Calculated properties

* Cr/Mo(110) (single adatom): DFT-PBEsol (remark: the same calculation in r2SCAN+rVV10 missed its lab check on barriers; functionals disagree on its spin) ΔE_hop, easy direction 0.393 eV
* Ir/Ru(2 ML)/Ir(111) with the overlayer pseudomorphic, single adatom: RPBE (remark: not checked against measurements; the added element's arrangement is assumed) ΔE_hop, easy direction 0.577 eV